According to DFT-r2SCAN, TiTa2NbC4 (C2/m) (+2% uniaxial strain along [100]) has a lattice constant a of 10.62 Å, a lattice constant b of 3.127 Å, a lattice constant c of 5.423 Å, a density of 10.32 g/cm³, a mean distance to the nearest neighbour of 2.205 Å and a shortest distance from C to its first shell of neighbours of 2.194 Å.

According to DFT-PBEsol, In2GaPAs2 (P-4m2) (under biaxial strain of +2% in the (001) plane) has a lattice constant a of 4.228 Å, a lattice constant c of 17.33 Å, a density of 5.148 g/cm³, a mean distance to the nearest neighbour of 2.533 Å, a shortest distance from Ga to its first shell of neighbours of 2.446 Å and a longest distance from Ga to its first shell of neighbours of 2.496 Å.

According to DFT-PBE, holmium iron phosphide (HoFe4P2) (P4_2/mnm) has a lattice constant a of 7.006 Å and a lattice constant c of 3.600 Å.

According to DFT-PBE, NbNi9Al2 (P4/mmm) has a lattice constant a of 3.613 Å and a lattice constant c of 10.68 Å.

According to DFT-PBE, InAlN2 (P3m1) (+1% uniaxial strain along [0001]) has a lattice constant a of 3.333 Å, a lattice constant c of 16.61 Å, a density of 5.295 g/cm³, a mean distance to the nearest neighbour of 1.987 Å, a shortest distance from Al to its first shell of neighbours of 1.891 Å and a longest distance from Al to its first shell of neighbours of 2.007 Å.

According to DFT-PBE, strontium tin titanium oxide (Sr2SnTiO6) (P4/mmm) has a lattice constant a of 4.030 Å, a lattice constant c of 8.026 Å, a density of 5.577 g/cm³ and a mean distance to the nearest neighbour of 2.147 Å.

At the DFT-PBEsol level, RuCo3GeSi3 (R3) (under biaxial strain of +1.5% in the (0001) plane) shows a lattice constant a of 6.449 Å, a lattice constant c of 7.835 Å, a density of 7.676 g/cm³, a mean distance to the nearest neighbour of 2.328 Å, a shortest distance from Si to its first shell of neighbours of 2.315 Å and a longest distance from Si to its first shell of neighbours of 2.897 Å.

At the DFT-PBEsol level, LaNi2Zn intermetallic (P6_3/mmc) (under biaxial strain of +2.4% in the (0001) plane) shows a lattice constant a of 5.319 Å, a lattice constant c of 15.77 Å, a density of 8.295 g/cm³, a mean distance to the nearest neighbour of 2.608 Å, a shortest distance from La to its first shell of neighbours of 2.971 Å and a longest distance from La to its first shell of neighbours of 3.358 Å.

At the DFT-PBE level, yttrium chromium carbide (Y3CrC7) (Cmcm) shows a lattice constant a of 3.602 Å, a lattice constant b of 17.96 Å and a lattice constant c of 7.934 Å.

According to DFT-PBEsol, indium gallium phosphide (In5GaP6) (P3m1) (-1.5% [0001] uniaxial strain) has a lattice constant a of 4.121 Å, a lattice constant c of 19.83 Å, a density of 4.722 g/cm³, a mean distance to the nearest neighbour of 2.488 Å, a shortest distance from Ga to its first shell of neighbours of 2.340 Å and a longest distance from Ga to its first shell of neighbours of 2.468 Å.

According to DFT-PBE, Sn4Se3S (Pm-3m) (+3.6% biaxial strain in the (111) plane) has a lattice constant a of 6.084 Å, a density of 5.503 g/cm³, a mean distance to the nearest neighbour of 3.042 Å, a shortest distance from S to its first shell of neighbours of 3.042 Å, a longest distance from S to its first shell of neighbours of 3.042 Å and a strain normal to the (111) plane of -3.424 %.

According to DFT-PBEsol, silver indium antimonide (Ag5In3Sb4) (Pmm2) (under biaxial strain of -1.6% in the (001) plane) has a lattice constant a of 4.050 Å, a lattice constant b of 4.075 Å, a lattice constant c of 16.38 Å, a density of 8.421 g/cm³, a mean distance to the nearest neighbour of 2.927 Å and a shortest distance from Ag to its first shell of neighbours of 2.873 Å.

According to DFT-PBEsol, MoSiC2 (P3m1) (under biaxial strain of +1.5% in the (11-20) plane) has a lattice constant a of 3.125 Å, a lattice constant c of 16.71 Å, a density of 5.290 g/cm³, a mean distance to the nearest neighbour of 1.927 Å, a shortest distance from Si to its first shell of neighbours of 1.886 Å and a longest distance from Si to its first shell of neighbours of 1.959 Å.

According to DFT-PBE, Ni4GeSi3 (Pm) has a lattice constant a of 5.255 Å, a lattice constant b of 3.369 Å, a lattice constant c of 5.695 Å, a density of 6.450 g/cm³, a mean distance to the nearest neighbour of 2.304 Å and a β of the conventional cell of 90.06 °.

According to DFT-PBEsol, calcium zinc fluoride (CaZnF4) (Cmmm) has a lattice constant a of 6.890 Å, a lattice constant b of 7.057 Å, a lattice constant c of 3.347 Å, a density of 3.704 g/cm³ and a mean distance to the nearest neighbour of 2.064 Å.

At the rev-vdW-DF2 level, a two-dimensional crystal of ordered Sn0.5Ge0.5S shows a lattice constant a of 3.862 Å, a lattice constant b of 4.313 Å, a mean distance to the nearest neighbour of 2.500 Å, a height between the outermost atoms of 8.272 Å, a shortest distance from Sn to its first shell of neighbours of 2.618 Å and a longest distance from Sn to its first shell of neighbours of 2.675 Å.